Computed values

Within r²SCAN, CeTcAsN (P4/nmm) is found to have a magnetisation of 0.13 T and a spin polarisation at Fermi level of 20 %.
Ac3PN5 (I4/mcm) was studied in r²SCAN, where its magnetisation equals 0.081 T and its spin polarisation at Fermi level equals -87 %.
Within r²SCAN, triclinic Co₁₉Ge₁₂ (P1) is found to have a magnetisation of 0.27 T and a spin polarisation at Fermi level of -16 %.
Co3Ru (P63/mmc) was studied in r²SCAN, where its magnetisation equals 1.63 T and its spin polarisation at Fermi level equals -32 %.
rhombohedral La₃CeO₆ (R-3) was studied in r²SCAN+U, where its magnetisation equals 0.064 T.
Within r²SCAN, hexagonal GdZrAu₂Ga₂ (P-6m2) is found to have a magnetisation of 0.76 T and a spin polarisation at Fermi level of 45 %.
Within r²SCAN, LaMnNi4 (Cmmm) is found to have a magnetisation of 0.64 T and a spin polarisation at Fermi level of -46 %.
monoclinic WCoPt₆ (C2/m) was studied in r²SCAN, where its magnetisation equals 0.23 T and its spin polarisation at Fermi level equals 2 %.
Within r²SCAN, monoclinic Li₂Y₂PaS₆ (C2/m) is found to have a magnetisation of 0.046 T.
HfNiRhPd (Pmmm) was studied in r²SCAN, where its magnetisation equals 0.12 T and its spin polarisation at Fermi level equals -68 %.
Within r²SCAN, Zr2CrCoIr2Al2 (P-4m2) is found to have a magnetisation of 0.12 T and a spin polarisation at Fermi level of -8 %.
Within r²SCAN+U, rhombohedral Sr₂NiOsO₆ (R-3) is found to have a magnetisation of 0.38 T and a spin polarisation at Fermi level of 100 %.
La3VN5 (I4/mcm) was studied in r²SCAN, where its magnetisation equals 0.085 T and its spin polarisation at Fermi level equals -89 %.
cubic CaCu₆O₈ (Fm-3m) was studied in r²SCAN, where its magnetisation equals 0.12 T and its spin polarisation at Fermi level equals 42 %.
Within r²SCAN+U, monoclinic CaGe₂VO₇ (C2) is found to have a magnetisation of 0.087 T.
triclinic Li₂CdFeF₆ (P1) was studied in r²SCAN+U, where its magnetisation equals 0.41 T.
tetragonal TiMnCo₂Ir₂In₂ (P-4m2) was studied in r²SCAN, where its magnetisation equals 0.54 T and its spin polarisation at Fermi level equals 10 %.
Within r²SCAN, monoclinic Mo₆Fe₃RhN₂ (P2₁) is found to have a magnetisation of 0.62 T and a spin polarisation at Fermi level of -18 %.
orthorhombic FeNiPt₂ (Pmmm) was studied in r²SCAN, where its magnetisation equals 1.06 T and its spin polarisation at Fermi level equals -59 %.
triclinic CuMn₂Ti₃(PO₄)₆ (P1) was studied in r²SCAN+U, where its magnetisation equals 0.24 T.
tetragonal Hg₂IrF₆ (P4₂/mnm) was studied in r²SCAN+rVV10, where its magnetisation equals 0.066 T.
Within r²SCAN, monoclinic Co₂Ni₃Pt₂ (C2/m) is found to have a magnetisation of 0.95 T and a spin polarisation at Fermi level of -63 %.
Within r²SCAN+rVV10, orthorhombic CsKEu₂I₆ (Amm2) is found to have a magnetisation of 0.34 T.
Within r²SCAN+rVV10, tetragonal Fr₄VS₄ (P4₂/nmc) is found to have a magnetisation of 0.035 T.
Within r²SCAN, V6CrGa (Pm-3) is found to have a magnetisation of 0.015 T and a spin polarisation at Fermi level of -19 %.
monoclinic Ba₂Cu₂FeO₆ (C2/m) was studied in r²SCAN+U, where its magnetisation equals 0.15 T and its spin polarisation at Fermi level equals 100 %.
Within r²SCAN+U, monoclinic Li₂Cr₃WO₈ (Cc) is found to have a magnetisation of 0.33 T.
Within r²SCAN, K2UPuN4 (P2/m) is found to have a magnetisation of 0.34 T.
Within r²SCAN, tetragonal Nb₂CoRu₅B₂ (P4/mbm) is found to have a magnetisation of 0.33 T and a spin polarisation at Fermi level of 10 %.
monoclinic MnAlTeO₆ (C2/c) was studied in r²SCAN+U, where its magnetisation equals 0.50 T.
orthorhombic CaScPu₂O₈ (Pmmn) was studied in r²SCAN, where its magnetisation equals 0.35 T.
Within r²SCAN, tetragonal MgTiCuIn (P4mm) is found to have a magnetisation of 0.16 T and a spin polarisation at Fermi level of 6 %.